- AgYSe2 in P3m1, #156: SCAN+rVV10 atomic volume 26 Å^3/atom